Simulation summary

KFeI4 (P4/nbm)
functional: r²SCAN+rVV10
net moment: 0.00 μB/atom

Cs2AuI7 (I4/mmm)
functional: r2SCAN
net moment: 0.00 μB/atom

TbIrSi3 (I4mm)
functional: PBE
remark: 4f moments left out
net moment: 0.00 μB/atom

PbCN2 (lead cyanamide) (Pnma)
functional: r²SCAN+rVV10
net moment: 0.00 μB/atom

Pb2FeVO6 (Amm2)
functional: r²SCAN+U
net moment: 0.00 μB/atom

Ag2VO4 (C2/m)
functional: r²SCAN+U
net moment: 0.00 μB/atom

Li2Hg3O3 (Cm)
functional: r2SCAN
net moment: 0.00 μB/atom

Cs2ZrAs2 (Ibam)
functional: r²SCAN+rVV10
net moment: 0.00 μB/atom